BiSb3O6 (P1) by rev-vdW-DF2 => ΔHf -1.35 eV/atom